According to DD-PBE0 on HSE06 geometries, interstitial vanadium (V, which isn't a vacancy) in diamond cubic Si (space group Fd-3m) (charge +2, spin 3/2, about Td symmetry, nucleus: Si with 4 Si at 2.36 to 2.42 Å and 1 V at 2.76 Å, 2.76 Å from the atom with the most spin, mean of 6 alike) has a net spin on the atom (in its Voronoi cell) of 0.071 electrons.